Simulation summary

[optB88-vdW//rev-vdW-DF2] CHCHCHCH adsorbed on Al-terminated θ-CuAl2(001) (remark: the same calculation in rev-vdW-DF2 missed its lab check): E_form using CH4 gas and H2 gas as references = 4.11 eV
[RPBE//rev-vdW-DF2] CH3CH2CHC surface species on a Mo3Si(110) slab with silicon termination (remark: the same calculation in rev-vdW-DF2 missed its lab check): E_form using CH4 gas and H2 gas as references = 4.38 eV
[RPBE//rev-vdW-DF2] AlH(CH3) adsorbate on the NiAl(110) slab with mixed Al–Ni termination and a pre-existing Al adlayer of 12.8 atoms/nm², 0.94 nm² cell (remark: the same calculation in rev-vdW-DF2 missed its lab check on clean surfaces; an adsorbed state may be short-lived): reaction energy for formation from Al(s) and CH4(g) = 0.54 eV, weakening of adsorption relative to the clean surface (positive if weaker) = 0.65 eV
[HSE06 (relaxed in HSE06)] one N atom replacing one O atom in amorphous In-Ga-Zn oxide (In:Ga:Zn atomic ratio 2:1:1), at an O site originally bonded to Ga at 1.86 Å, Ga at 1.90 Å, In at 2.05 Å, Fermi level at the conduction band minimum, against ½N2 and ½O2 (remark: a learned potential made the glass; not checked against measurements, and a related check on crystals missed; one site in one model): energy required to form the defect in charge state +1 = 5.52 eV, energy required to form the defect in charge state 0 = 4.37 eV, energy required to form the defect in charge state -1 = 4.06 eV
[r²SCAN+rVV10//rev-vdW-DF2] CH2C(O)CHCHC(CC)CC adsorbate on Ru(10-11) (remark: the same calculation in rev-vdW-DF2 missed its lab check): reaction energy to form it from the gases CH4, H2O and H2 = 9.91 eV
[RPBE//rev-vdW-DF2] CH3N(C)CHC adsorbate on Ni(111) (remark: the same calculation in rev-vdW-DF2 missed its lab check): reaction energy to form it from the gases CH4, NH3 and H2 = 6.41 eV
[HSE06 (relaxed in HSE06)] self-trapped holes (a peroxide at charge +2) in amorphous In-Ga-Zn oxide (In:Ga:Zn = 1:4:1), on atoms within a few Å of an O site at the top of the valence band, originally bonded to Ga at 1.86 Å, Zn at 2.01 Å, Zn at 2.03 Å, Zn at 2.19 Å, Fermi level at the conduction band minimum, against the perfect film (remark: a learned potential made the glass; not checked against measurements, and a related check on crystals missed; one site in one model): energy required to form the defect in charge state +2 = 4.13 eV
[DFT-HSE06] one Cl atom replacing one O atom in amorphous In-Ga-Zn oxide (In:Ga:Zn atomic ratio 3:2:1), at an O site originally bonded to Ga at 1.88 Å, Zn at 1.98 Å, In at 2.36 Å, In at 2.58 Å, Fermi level at the conduction band minimum, against ½Cl2 and ½O2 (remark: a learned potential made the glass; not checked against measurements; one site in one model; includes a lasting rearrangement of the glass): energy required to form the defect in charge state -1 = 2.86 eV
[RPBE//rev-vdW-DF2] CHC(C)O adsorbed on Cu(111) (remark: the same calculation in rev-vdW-DF2 missed its lab check): reaction energy to form it from the gases CH4, H2O and H2 = 8.04 eV
[rev-vdW-DF2] Mo(NH)(CO)3 adsorbed on Mo/N-terminated β-Mo2N(001) (remark: this method missed its lab check): ΔE_form, energy zero set by solid Mo and CH4, H2O, NH3 and H2 gases = 2.98 eV
[HSE06 (relaxed in HSE06)] O_i in amorphous Ga2O3, at a site where it rests at charge 0 as a peroxide ion, with O bonded to Ga at 2.07 Å, Ga at 2.08 Å, and O bonded to Ga at 1.92 Å, Ga at 1.96 Å, Fermi level at the conduction band minimum, against ½O2 (remark: a learned potential made the glass; not checked against measurements, and a related check on crystals missed; one site in one model): energy required to form the defect in charge state 0 = 0.78 eV, energy required to form the defect in charge state -1 = -0.39 eV, energy required to form the defect in charge state -2 = -2.24 eV
[optB88-vdW//rev-vdW-DF2] Al(CH3)3F adsorbate on Rh(111) (remark: the same calculation in rev-vdW-DF2 missed its lab check; a bond is so stretched that an adsorbate may be little more than its pieces; a pose with a barely broken bond is lower; some starts fell apart, so it may be short-lived): E_f (vs. Al(s), CH4(g), HF(g), H2(g)) = -0.59 eV
[HSE06 (relaxed in HSE06)] an O vacancy holding one H in amorphous In-Ga oxide (In:Ga = 2:1), mean over sites, Fermi level at the conduction band minimum, against ½O2 and ½H2 (remark: a learned potential made the glass; not checked against measurements): energy required to form the defect in charge state +1 = 2.92 eV
[RPBE//rev-vdW-DF2] CH3O surface species on a TaSi2(10-12) slab with silicon termination (remark: the same calculation in rev-vdW-DF2 missed its lab check): reaction energy to form it from the gases CH4, H2O and H2 = 0.55 eV
[DFT-r2SCAN] N vacancy near the interface of Si3N4 deposited on the polar faces of GaN, 6.0 Å into the GaN from interface 2, the N face, (000-1), of GaN against Si3N4, at a site bonded to 4 Ga, Fermi level at the VBM of GaN, against N2 molecules (remark: one site in one model; not checked against measurements): formation energy of the +1 charge state = 1.89 eV, formation energy of the 0 charge state = 4.26 eV, formation energy of the -1 charge state = 6.80 eV
[DFT-r2SCAN] interstitial H near the interface of amorphous HfO2 on amorphous InGaZnO4, 3.7 Å into the amorphous HfO2 from interface 2, bonded to 1 O at charge +1, bonded to 2 Hf at charge -1, Fermi level at the VBM of amorphous InGaZnO4, against H2 molecules (remark: one site in one model; not checked against measurements): formation energy of the +1 charge state = -2.36 eV
[RPBE//rev-vdW-DF2] cyclo[C(CH2CH3)(SiCl)CHCHCHCH] on Ru/Si-terminated CsCl-type RuSi(110) (remark: the same calculation in rev-vdW-DF2 missed its lab check): formation energy referenced to gas-phase CH4, SiH4, HCl and H2 = 7.37 eV
[rev-vdW-DF2] CH2CCHCCH2 adsorbate on the Al/Rh-terminated RhAl(110) facet (remark: this method missed its lab check): E_form using CH4 gas and H2 gas as references = 5.34 eV
[RPBE//rev-vdW-DF2] SiHI adsorbate on the Co/Si-terminated CoSi2(110) facet (remark: the same calculation in rev-vdW-DF2 missed its lab check): reaction energy to form it from the gases SiH4, HI and H2 = -0.91 eV
[DFT-r2SCAN] N_O in a-InGaZnO4, at an O site originally bonded to Ga at 1.85 Å, Zn at 2.05 Å, In at 2.16 Å, In at 2.55 Å, Fermi level at the conduction band minimum, against ½N2 and ½O2 (remark: a learned potential made the glass; not checked against measurements, and a related check on crystals missed; one site in one model): energy required to form the defect in charge state +1 = 5.40 eV, energy required to form the defect in charge state -1 = 4.08 eV
[r²SCAN+rVV10//rev-vdW-DF2] CH2C(CH2)NCHC surface species on a NiSi2(111) slab with silicon termination (remark: the same calculation in rev-vdW-DF2 missed its lab check): reaction energy to form it from the gases CH4, NH3 and H2 = 6.78 eV
[DFT-r2SCAN] amorphous indium zinc oxide (1:5 In:Zn) with one O replaced by N, at an O site originally bonded to Zn at 1.96 Å, Zn at 1.98 Å, Zn at 2.00 Å, In at 2.23 Å, Fermi level at the conduction band minimum, against ½N2 and ½O2 (remark: a learned potential made the glass; not checked against measurements, and a related check on crystals missed; a single hole may be bound too weakly; one site in one model): energy required to form the defect in charge state 0 = 4.48 eV
[r²SCAN+rVV10//rev-vdW-DF2] atomic phosphorus adsorbed on iridium (211) (remark: the same calculation in rev-vdW-DF2 missed its lab check): E_form using PH3 gas and H2 gas as references = -3.07 eV
[DFT-HSE06] F_i defect in amorphous In-Ga oxide, cation ratio In:Ga = 3:1, at a site where it rests at charge -1 as a fluoride ion, with F bonded to In at 2.09 Å, In at 2.34 Å, In at 2.37 Å, Fermi level at the conduction band minimum, against ½F2 (remark: a learned potential made the glass; not checked against measurements; one site in one model; includes a lasting rearrangement of the glass): energy required to form the defect in charge state -1 = -2.86 eV